Task: estimate the mBEEF result for neutral antisite bromine on the chlorine sublattice (Br<sub>Cl</sub>) in Br1 Cl2 Rb1 (No. 166) (calculated in a cell of 48 atoms).
Answer: calculated widest gap near the Fermi level 2.804 eV and calculated gap between filled and empty levels 2.804 eV

Task: estimate the HSE result for an aluminum-on-cadmium substitution (Al<sub>Cd</sub>) (site 2 of 2) in Cd2 Te5 Zn3 (No. 8) (1 out of 6).
Answer: calculated widest gap near the Fermi level 1.770 eV and calculated gap between filled and empty levels 0.000 eV
When Cd0.4Zn0.6Te (alloy, zincblende, F-43m) is measured, the optical gap is 1.7 eV (film, direct, thermally evaporated, annealed at 400 C in Ar, UV-VIS-NIR spectroscopy).

Task: estimate the DD-r2SCANH result for a mercury-on-indium substitution (Hg<sub>In</sub>) (site 2 of 2) in In2 Rb4 S5 (No. 2) (1 out of 8).
Answer: calculated widest gap near the Fermi level 2.663 eV, net spin moment of the cell 1 μB and largest spin moment on one atom 0.222 μB

Task: estimate the GGA-PBEsol result for neutral antisite sulfur on the selenium sublattice (S<sub>Se</sub>) (site 2 of 2) in Cd4 S1 Se3 (No. 25) (calculated in a cell of 32 atoms).
Answer: calculated widest gap near the Fermi level 0.586 eV and calculated gap between filled and empty levels 0.586 eV

Q: What does HSE12 give for a neutral vacancy on the lead sublattice (V<sub>Pb</sub>) in Cd1 Pb2 Se2 Te1 (No. 164) (calculated in a cell of 24 atoms)?
A: The calculated widest gap near the Fermi level is 1.206 eV and the calculated gap between filled and empty levels is 0.154 eV.

Q: What does HSE give for a sulfur-on-selenium substitution (S<sub>Se</sub>) in Be2 Se1 Te1 (No. 115) (1 out of 16)?
A: The calculated widest gap near the Fermi level is 2.586 eV and the calculated gap between filled and empty levels is 2.586 eV.

Task: estimate the HISS result for Pt1 S10 Sn4 (No. 164).
Answer: calculated widest gap near the Fermi level 1.914 eV and calculated gap between filled and empty levels 1.914 eV

Task: estimate the r2SCAN+rVV10 result for neutral antisite sulfur on the selenium sublattice (S<sub>Se</sub>) in Mg1 Pb1 S1 Se1 (No. 187) (calculated in a cell of 32 atoms).
Answer: calculated widest gap near the Fermi level 1.020 eV and calculated gap between filled and empty levels 1.020 eV

Q: What does GGA-PBEsol give for a sulfur-on-phosphorus substitution (S<sub>P</sub>) in As3 Mg2 P1 Sn2 (No. 5) (1 out of 4)?
A: The calculated widest gap near the Fermi level is 0.534 eV and the calculated gap between filled and empty levels is 0.000 eV.

Q: What does HSE give for dipotassium ditelluride (No. 194)?
A: The calculated widest gap near the Fermi level is 1.527 eV and the calculated gap between filled and empty levels is 1.527 eV.

Task: estimate the HSE result for a neutral La interstitial in La6IrO12 (R-3) (38-atom cell).
Answer: calculated widest gap near the Fermi level 1.802 eV, calculated gap between filled and empty levels 0.921 eV, net spin moment of the cell 3 μB and largest spin moment on one atom 1.254 μB

Task: estimate the GGA-PBEsol result for a neutral O vacancy (site 8 of 8) in HfTi2VO8 (Cm) (36-atom cell) (remark: doubtful).
Answer: calculated widest gap near the Fermi level 2.311 eV